{"compound": "ThOs₂P₂", "space_group": "P4/nmm", "method": "r²SCAN", "modulus of elasticity in shear [GPa]": 96, "Young's modulus (Y) [GPa]": 252}
{"compound": "Re₂RuN", "space_group": "P6̄m2", "method": "r²SCAN", "ρ [g/cm3]": 16.94, "signed distance to the hull of all other phases (positive above) [meV per atom]": 70, "atomisation energy per atom [eV atom⁻¹]": 6.56, "density of states at the Fermi energy [per eV per atom]": 0.45}
{"compound": "B₂₃C₁₈N₂₃", "space_group": "Cm", "method": "r²SCAN", "calculated energy band gap [eV]": 1.16}
{"compound": "AgPaO₃ (112̄6) surface", "space_group": "R3̄c", "method": "r²SCAN", "specific surface energy [J m-2]": 1.05}
{"compound": "PdHf₇O₁₆ (221) surface", "space_group": "Cc", "method": "r²SCAN", "remark": "may be polar", "specific surface energy [J m-2]": 1.37}
{"compound": "TaW₂Au (001) surface", "space_group": "P4/nmm", "method": "the study of adsorption in HSE06 (starting from r2SCAN's structures)", "HSE06-calculated hydrogen adsorption energy ΔE_H [eV]": -0.20}
{"compound": "La₃BiO₆", "space_group": "R3̄", "method": "r2SCAN+rVV10", "formation energy from the elements [eV atom⁻¹]": -3.09}
{"compound": "TaN2H2", "space_group": "R-3m", "method": "vdW-DF-cx", "formation energy from the elements [eV atom⁻¹]": -0.60}
{"compound": "La2Pd6Si", "space_group": "Immm", "system": "(011) surface", "method": "r²SCAN", "specific surface energy [J m-2]": 1.02}
{"compound": "Ni-stabilized β''-alumina (Na₂NiAl₁₀O₁₇)", "method": "r²SCAN", "formation energy from the elements [eV atom⁻¹]": -3.02}
{"compound": "Cd₃Al₂Sn₃As₈", "space_group": "I4̄3m", "method": "r2SCAN+rVV10", "magnetic moment [Bohr magnetons per atom]": 0.00}
{"compound": "Cs₈Ta₇ReSi₈S₄₀", "space_group": "P1", "method": "HSEsol", "formation energy from the elements [eV atom⁻¹]": -1.07}